Simulation summary

C4H5N3Se5 in P-1, #2 / RS-DDH / calculated smallest valence-to-conduction band gap at the same k-point 2.137 eV